{"formula": "an O vacancy near the interface of orthorhombic Hf0.5Zr0.5O2(100) on amorphous Al2O3", "case": "0.1 Å into the amorphous Al2O3 from interface 2, at a site bonded to 2 Al + 1 Hf + 1 Zr", "xc": "r2SCAN meta-GGA", "remark": "one site in one model; one charge is only metastable; the glass itself may hold the carrier; a broken-symmetry spin state; the same calculation in HSE06 missed its lab check", "transition level above valence band of orthorhombic Hf0.5Zr0.5O2 (-1/-2) [eV]": 4.47}